r2SCAN run on Tm6C2O2N (space group P-3m1, trigonal) finished: ΔEf = -1.88 eV atom⁻¹